DFT results

Task: estimate the HSE06-D3(BJ)//r2SCAN+rVV10 result for (1,3-cyclohexadiene)(p-cymene)ruthenium adsorbed on a full inhibitor layer of acetic acid (bound by AcOH + OH* → C2H3O2* + H2O; 0.7 per nm²) on methylated amorphous SiO2 (a model of SiOCH), with 2.8 Si-CH3 and 1.4 OH per nm² (1.45 nm² cell) (remark: not checked against measurements; one patch of a glass that a learned potential made; the slab may have a lower form).
Answer: molecular adsorption energy, E(surface + molecule) − E(surface) − E(molecule) -0.89 eV

Task: estimate the optB88-vdW//r2SCAN+rVV10 result for the reaction RuCp2 → Ru(C5H5)* + C5H5* (RuCp2 = bis(cyclopentadienyl)ruthenium) on bare platinum(111) (1.07 nm² cell) (remark: r2SCAN+rVV10 missed its lab check on barriers; a higher saddle may lie on the way; crowded by its periodic images; its electronic state is in doubt; the adsorbed molecule has a nearly broken bond).
Answer: surface reaction barrier starting from the adsorbed state 0.18 eV

Task: estimate the r2SCAN-D4//ωB97X-D3(BJ) result for the gas-phase reaction SiCl3(CH2CH2CH3) + Si(O)(OSiH3)3 → SiCl3(CH2CHCH3) + Si(OH)(OSiH3)3 (second reactant: a molecular model of a non-bridging oxygen, which is an Si-O radical; surface modeled: silica) (remark: not checked against measurements; a lower saddle may exist).
Answer: activation enthalpy at 298 K relative to the separated reactants on the doublet surface -38.3 kJ mol⁻¹

Task: estimate the r2SCAN+rVV10 result for the 180° domain wall on (11-20) in wurtzite Ga0.683Sc0.317N (the armchair inversion boundary, one random arrangement of 240 sites) (remark: not checked against measurements).
Answer: domain wall energy 277 mJ/m² and average Peierls-type barrier for one-step motion of a flat domain wall 180 mJ/m²

Q: What does ωB97M-V//ωB97X-D3(BJ) give for the gas-phase dissociative ionization e⁻ + SnH3(iPr) → SnH3⁺ + iPr + 2 e⁻ (remark: not checked against measurements)?
A: The thermodynamic threshold (T = 0 K) is 10.12 eV.

Task: estimate the TASK on r2SCAN+rVV10 geometries result for 2H-stacked WSe2 (P63/mmc) in which vanadium substitutes for 3.12% of the tungsten atoms (impurity density 5.0×10²⁰ cm⁻³) (bulk layered crystal, periodic array of neutral dopants, at the undoped r2SCAN+rVV10 lattice, no spin-orbit coupling) (remark: the same calculation in HSE06 missed its lab check; the sampled k-points may miss some valleys).
Answer: optical effective mass for the same hole doping modelled by a uniform neutralising background instead of dopants 0.837 m_e and bare plasma frequency ωp of the pristine host at equal hole density in a uniform neutralising background 0.911 eV

Task: estimate the LAK result for Cs5Hg19 in I4/m (r2SCAN structure).
Answer: specific Sharvin conductance, (001) plane 0.123 ×10¹⁵ S/m², specific Sharvin conductance, (100) plane 0.188 ×10¹⁵ S/m², specific Sharvin conductance, (110) plane 0.186 ×10¹⁵ S/m², specific Sharvin conductance, (101) plane 0.164 ×10¹⁵ S/m² and specific Sharvin conductance, (111) plane 0.172 ×10¹⁵ S/m²

Q: What does ωB97M-V//ωB97X-D3(BJ) give for the gas-phase dissociation SiH(NsBu2)⁻ → Si(NsBu2) + H⁻ (remark: not checked against measurements; more diffuse functions might bind the anion more)?
A: The E_diss at 0 K is 2.60 eV.

Task: estimate the ωB97X-D3(BJ) result for the homogeneous gas reaction in which Rh(CH2CHCH2)3 and SiH2Cl2 swap ligands to yield RhH(CH2CHCH2)2 and SiHCl2CH2CHCH2.
Answer: length of the newly formed Rh–H bond in the first product 1.52 Å, MBO(Rh–H) for the new bond in the first product 0.86, charge on Rh in the first product from Hirshfeld population analysis 0.29 e, distance between the newly bonded Si and C atoms in the second product 1.86 Å, Mayer bond order between the newly bonded Si and C atoms in the second product 1.08 and partial atomic charge of silicon in the second product (Hirshfeld method) 0.36 e

Task: estimate the ωB97M-V//ωB97X-D3(BJ) result for gaseous PtBr2(CO)⁺ (cation of: dibromo(carbonyl)platinum).
Answer: spin multiplicity of the ground state 2

Q: What does PBE0-D3(BJ)//ωB97X-D3(BJ) give for the gas-phase ion-pair formation e⁻ + SiEt2Cl → SiEt2⁺ + Cl⁻ + e⁻ (remark: not checked against measurements)?
A: The thermodynamic threshold (T = 0 K) is 7.77 eV.

Q: What does r2SCAN+rVV10 give for P21/c Hf0.5Zr0.5O2 with 6.25% of the cations replaced by Sb, charge-balanced by O vacancies at 1.56% site concentration (stress-free, one quasi-random Hf15Zr15Sb2O63 cell)?
A: The calculated density is 7.868 g/cm3 and the ω_eff of the polar phonons is 334 1/cm.